## amorphous SiO2 surface with Si-CH3 species at an areal density of 4.1 nm⁻², C atom (in a molecule with no bond to the surface; bonded to H and 2 N) of intact adsorbed imidazole, adsorption density 0.69 nm⁻²
HSE06 ΔSCF on r2SCAN+rVV10 geometries results
remark: not checked against measurements; one small patch, and a learned potential made the glass
core-level C 1s binding-energy shift (relative to C bonded to H and 2 N in gaseous imidazole): -1.41 eV